First-principles data

Formula  Space group  System  Theory  Strain component in the direction normal to (110) [%]
ZrGeO₄ (zirconium germanate)  I-4m2, no. 119  +3% isotropic strain within the (110) plane  DFT-LDA  -3.507